Calculated properties

With LAK on r²SCAN geometries, we obtain for an O atom (bonded to 2 In and 2 Ga at 1.87 to 2.48 Å) in amorphous InGaZnO_x (In/Ga/Zn molar ratio 1/2/1) (pristine, quenched model 4) (remark: such values missed their lab check; a learned potential made the glass) a quadrupole coupling C_Q of ¹⁷O of 2.84 MHz. Calculations on MoO2Cl2 adsorbed on a full inhibitor layer of 3-hexyne (bound by hexyne → C6H9* + ½ H2; 3.3 per nm²), less one molecule per cell, on clean Mo(110) (supercell area 1.54 nm², p_gas = 10 Pa) with transition-state theory on r²SCAN+rVV10 (remark: not checked against measurements; with estimated vibrations) yield a log10 of the equilibrium fractional coverage by the intact molecule, ignoring reactions (400 °C) of 0.0. With optB88-vdW//rev-vdW-DF2, we obtain for the elementary step CH2CH* + * → CH2C* + H* on Ir(211) (remark: not checked against measurements) a reaction energy (each species adsorbed separately) of -0.08 eV. Calculations on O in place of N at the 180° domain wall on (10-10) in wurtzite GaN (the zigzag inversion boundary IDB*, charge +1, one defect per 99 Å² of wall, wall moving held flat) with r²SCAN on r²SCAN+rVV10 geometries (remark: not checked against measurements) yield a barrier for the same area of wall without the defect of 3.418 eV. Calculations on Ta–O bond cleavage in TaO(OH)2-OTaO(OH)2 (a cluster model of Ta2O5) by H3PO4 in aqueous solution (3 additional explicit waters, etchant concentration 1 mol/L, via initial coordination of the entering group to the metal) with ωB97M-V/SMD//B3LYP-D4 (remark: this method missed its lab check; includes the metal's uptake of water; the metal may hold too few waters; forms with a further bridge, which can be much lower, were left out) yield an electronic energy of the product complex relative to the separated reactants of -157.4 kJ/mol. Calculations on Cp adsorbed on Si-terminated IrSi(011) (axes b < a < c) with rev-vdW-DF2 (remark: this method missed its lab check) yield a formation energy (against CH4(g) and H2(g)) of 4.89 eV. With LAK on r²SCAN geometries, we obtain for an In atom (bonded to 5 O; 2.71 Å from the defect) at interstitial H (charge -1; as a hydroxyl; nearest metals Zn at 2.5 Å, In at 2.7 Å, In at 2.7 Å, Zn at 3.1 Å and In at 3.3 Å) in low-density a-InGaZnO4 model with ρ = 5.24 g·cm⁻³ (remark: such values missed their lab check, which had only other elements; a learned potential made the glass; it may ionize in a larger cell; metals trap two of the electrons, and in HSE06 such forms are almost never as stable as charge +1; includes a lasting rearrangement of the glass; the sign means little, as η is near 1) a quadrupole coupling C_Q of ¹¹⁵In of -240 MHz. Calculations on the hydrogen-oxygen pair (H(i)–O(i)) in beta-Si3N4 (space group P63/m) (total magnetic moment 1 μB for q = -2 and 0 μB for q = -3, metastable configuration at q = -3) with HSE06 hybrid DFT (remark: one charge is never the lowest (negative U); the pair isn't bound at some charges) yield a mass-weighted displacement ΔQ between the charge states (-2/-3) of 2.65 amu^½ Å and a largest displacement of an atom between the charge states (-2/-3) of 0.26 Å. With r²SCAN+rVV10, we obtain for (benzene)(1,3-cyclohexadiene)ruthenium adsorbed on Co(0001), with a full layer of H in fcc hollows (associative (non-dissociative) adsorption at 1.19 nm⁻²) a deformation energy of the surface of 0.00 eV, a deformation energy of the adsorbate of 0.01 eV, an interaction energy of the deformed adsorbate and surface of -0.63 eV and a nonlocal dispersion term of the adsorption energy of -0.56 eV. Calculations on Cu self-diffusion along the coincidence interface of Cu(111) with W(110) (matched at 10:8 surface cells, rotated by 5.3°, W strained by -0.3% and -2.3%) with RPBE (remark: the same calculation in r2SCAN missed its lab check; an idealized interface) yield an activation energy including any defect formation (along [-101]) of 1.65 eV, an activation energy including any defect formation (along [1-21]) of 1.53 eV and an activation energy in the easiest direction minus the bulk's of -0.16 eV. With HSE06 hybrid DFT, we obtain for platinum-electrode stack, Pt(111)/a-SiO2/Pt(111), with one oxygen vacancy (amorphous SiO2 region, 8.5 Å away from the last atomic plane of the electrode at interface 1, bonded to 2×Si, 9.9×10¹³ cm⁻²) (remark: one site in one model; includes a wider rearrangement of the stack; run without spin; not checked against measurements) a formation energy at the electrode's Fermi level (against O2 molecules) of 5.37 eV, a scavenging energy to move this site's O into the electrode (negative if favourable) (between the electrode's inner atoms) of 6.05 eV and an energy to move this site's O to the nearer interface (negative if favourable) of 3.96 eV. With r²SCAN+rVV10, we obtain for the reaction Ga(Me2amd)2* + F* → Ga vacancy + GaF(Me2amd)2(g) (Me2amd = N,N'-dimethylacetamidinate) at a top Ga atom (originally bonded to 3 F and 2 O) on fluorinated β-Ga2O3(010), θ(F) = 11.6 nm⁻² (periodic surface cell, 1.37 nm² in area) (remark: not checked against measurements; a state may be metastable; the surface is metastable, as it has a lower form) a desorption energy of the etch product of 5.58 eV. With HSE06 hybrid DFT, we obtain for the gallium-gallium pair (Ga(Si)–Ga(Si)) in Si (-1 charge state, S = 1/2, near-D3d symmetry) a net spin on all the Ga atoms of 0.51 electrons and a net spin on all the Si atoms of 0.49 electrons. With scalar-relativistic CCSD(T), we obtain for the Sn + Au system (two neutral atoms in free space) (lowest-lying state found, measured from the free-atom dissociation limit) (remark: not checked against measurements) an interaction energy (0.9 Å apart) of 514.2 eV, an interaction energy (1 Å apart) of 327.4 eV, an interaction energy (1.1 Å apart) of 211.8 eV, an interaction energy (1.2 Å apart) of 138.2 eV, an interaction energy (1.3 Å apart) of 88.82 eV and an interaction energy (1.4 Å apart) of 56.87 eV. With collision-limit rate theory on PW6B95-D3(BJ)//ωB97X-D3(BJ), we obtain for the gas-phase formation of NbBr4Cl and Al(CH3)2Br from NbBr5 and Al(CH3)2Cl via ligand exchange (remark: not checked against measurements; no saddle was found, and the real rate may be far lower) a log10 of an upper bound on the rate constant in cm³ molecule⁻¹ s⁻¹ (100 °C, high-pressure limit) of -10.0, a log10 of an upper bound on the rate constant in cm³ molecule⁻¹ s⁻¹ (200 °C, high-pressure limit) of -9.9, a log10 of an upper bound on the rate constant in cm³ molecule⁻¹ s⁻¹ (300 °C, high-pressure limit) of -9.8 and a log10 of an upper bound on the rate constant in cm³ molecule⁻¹ s⁻¹ (400 °C, high-pressure limit) of -9.7. With GGA-PBEsol, we obtain for polar orthorhombic (Pca21) ZrO2 with Ga on 6.25% of the cation sites and compensating vacancies on 1.56% of the O sites ((001) film at +1% biaxial strain, one quasi-random Zr30Ga2O63 cell, single domain, axis 1 the long one and 3 along the polarization as counted from fluorite) (remark: not checked against measurements) an elastic constant C11 of 276 GPa, an elastic constant C22 of 351 GPa, an elastic constant C33 of 357 GPa, an elastic constant C23 of 120 GPa, an elastic constant C13 of 92 GPa and an elastic constant C12 of 99 GPa. Calculations on amorphous Ru35Al65 (melt-quenched) with LDA on PBEsol geometries (remark: one sample is partly crystalline; a learned potential made the glass) yield a density of states at the Fermi level of 0.38 states/(eV atom). With r²SCAN+rVV10, we obtain for tin replacing sulfur in 2H-MoS2 (space group P63/mmc) a Bader charge of the Sn atom (defect charge +1) of 0.77 e, a Bader charge of the Sn atom (defect charge 0) of 0.62 e, a Bader charge of the Sn atom (defect charge -1) of 0.47 e and a Bader charge of the Sn atom (defect charge -2) of 0.35 e. With HSE06 hybrid DFT, we obtain for V_O near the a-SiO2/a-InGaZnO4 interface, model 2 (1.8 Å into the amorphous SiO2 from interface 1, total charge 0, reaction: Si-Si + NH3 → Si-NH2 + H-Si) (remark: one path at one site in one model; may include a change elsewhere in the stack; more than one step, with one saddle converged; not checked against measurements) a forward barrier of 0.49 eV and a reverse barrier of 2.60 eV. With r²SCAN+rVV10//rev-vdW-DF2, we obtain for CH(ads) on IrAl(110), mixed Al–Ir termination (slab area 1.02 × 10⁻¹⁴ cm² per cell) (remark: not checked against measurements) a mean formation energy per adsorbate (1.0 per nm², against CH4(g) and H2(g)) of 1.51 eV, a mean formation energy per adsorbate (3.9 per nm², against CH4(g) and H2(g)) of 1.73 eV, a mean formation energy per adsorbate (5.9 per nm², against CH4(g) and H2(g)) of 1.80 eV and a mean formation energy per adsorbate (11.7 per nm², against CH4(g) and H2(g)) of 2.20 eV. Calculations on antiperovskite InLa3N (r2SCAN lattice parameters and atomic positions) with PBEsol + Boltzmann transport with a constant mean free path (remark: not checked against measurements; without dispersion, so weakly bound layers or chains may lie too far apart) yield a transverse orbital magnetoresistance Δρ/ρ (averaged over three axes, with field times mean free path at 100 T nm) of 1.3 %, a transverse orbital magnetoresistance Δρ/ρ (averaged over three axes, with field times mean free path at 1000 T nm) of 29 %, a longitudinal orbital magnetoresistance Δρ/ρ (averaged over three axes, with field times mean free path at 100 T nm) of 0.46 % and a longitudinal orbital magnetoresistance Δρ/ρ (averaged over three axes, with field times mean free path at 1000 T nm) of 6.0 %. Calculations on the reaction N-H* + Ru(tmm)(CO)3 → N-Ru(CO)3(tmm·H)* (Ru(tmm)(CO)3 = tricarbonyl(trimethylenemethane)ruthenium) on amorphous Si2N2O with 1.7 NH2, 3.4 OH and 3.4 NH per nm² (1.18 nm² cell) with optB88-vdW//r²SCAN+rVV10 (remark: r2SCAN+rVV10 missed its lab check on barriers; a lower path may exist; its edge-sharing tetrahedra may be unusually reactive; one patch of a glass that a learned potential made; the slab has a lower form) yield an activation barrier (from the adsorbed state) of 1.50 eV and a transition-state energy (relative to the separated reactants) of 0.64 eV. Calculations on isolated Mg atom on a suspended pristine 1H-MoTe2 monolayer with HSE06+rVV10 on r²SCAN+rVV10 geometries (remark: the same calculation in r2SCAN+rVV10 missed its lab check) yield a binding energy (at its deepest site, against the free atom, positive if bound) of 0.38 eV and an energy relative to the free atom (at the transition state for passing through) of 1.36 eV. Calculations on the reaction SiICH3* → CH3* + SiI* on Si-terminated hexagonal MoSi2(10-11) with harmonic transition-state theory on rev-vdW-DF2 (remark: this method missed its lab check on barriers) yield a log10 of the forward rate constant in s⁻¹ (200 °C) of -0.6, a log10 of the forward rate constant in s⁻¹ (300 °C) of 1.7, a log10 of the forward rate constant in s⁻¹ (400 °C) of 3.3 and a log10 of the backward rate constant in s⁻¹ (300 °C, per site at unit coverages) of 0.3. Calculations on the fifth transition state in the aqueous cleavage of the Si-O bond of Si(OH)F2-OSiH3 (a cluster model of SiO2) by HF2⁻ with NH4⁺ (3 further explicit waters, etchant at 1 mol/L, its parts already together, associative path; at this point: Si-O breaks) with B3LYP-D4/C-PCM yield a Si-O distance (bond to the leaving group) of 2.779 Å and a magnitude of the imaginary frequency of 58 cm-1. Calculations on an O atom (bonded to 2 Ga and 1 Zn; 3.43 Å from the defect) at interstitial H (charge -1; as a hydroxyl; nearest metals Ga at 2.6 Å, Zn at 2.7 Å, Ga at 3.1 Å, Ga at 3.2 Å and Ga at 3.3 Å) in amorphous Ga-Zn oxide (Ga:Zn = 5:1) with r2SCAN meta-GGA (remark: not checked against measurements; a learned potential made the glass; metals trap two of the electrons, and in HSE06 such forms are almost never as stable as charge +1; includes a lasting rearrangement of the glass; without the cell's charged background, about 0.2 eV higher per unit of positive charge; with the core hole its sign may differ) yield an initial-state O 1s binding-energy shift (relative to its element's mean in the defect-free film) of -0.76 eV and an initial-state O 1s binding-energy shift (relative to the same atom without the defect) of -0.86 eV. With HSE06 ΔSCF on r²SCAN geometries, we obtain for an oxygen–silicon divacancy (V(O)–V(Si)) in α-quartz SiO2 (space group P3221) (charge 0, atom: O with 1 O at 1.49 Å and 1 Si at 1.70 Å, 1.3 Å from the defect) (remark: such values missed their lab check; the pair came apart as it relaxed) a core-level O 1s binding-energy shift (relative to the perfect crystal) of 1.19 eV. Calculations on SiCl3CH3 adsorbed at the (011) face of PtSi with Si termination (axis convention b < a < c) with detailed balance with unit sticking on optB88-vdW//rev-vdW-DF2 (remark: the same calculation in rev-vdW-DF2 missed its lab check on binding energies) yield a log10 of the desorption rate constant in s⁻¹ (200 °C) of 11.1, a log10 of the desorption rate constant in s⁻¹ (300 °C) of 11.8 and a log10 of the desorption rate constant in s⁻¹ (400 °C) of 12.4. With r2SCAN meta-GGA, we obtain for the B_i–Cl_Cu defect pair in Cu (space group Fm-3m) (pair at 3.39 Å in a cell of 108 lattice sites, no bridging host atoms, 6 Cu in the first shell of B) (remark: not checked against measurements; the lone B has another site of nearly the same energy) a binding energy (positive if they attract) of 0.144 eV. Calculations on the Cd + I system (two neutral atoms in free space) (lowest-lying state found, measured from the free-atom dissociation limit) with scalar-relativistic CCSD(T) (remark: not checked against measurements; less sure, as one determinant describes the pair poorly) yield an interaction energy (0.9 Å apart) of 465.3 eV. With RPBE, we obtain for Ta at the (11-23)[1-100] symmetric tilt grain boundary in hcp Ru (1.21 solute atoms per nm²) (remark: the same calculation in r2SCAN missed its lab check) a segregation energy from its most stable site in bulk Ru (negative if bound) (most stable site) of -0.80 eV. With r²SCAN with HSE06 band edges, we obtain for interstitial boron in ordered Sc0.125Al0.875N (space group Cm) (ordered alloy) (remark: a lower state may be missing; an unsure finite-size correction; the host's gap may be too narrow) a transition level above valence band (+3/+2) of 2.45 eV and a transition level below conduction band (+3/+2) of 2.90 eV.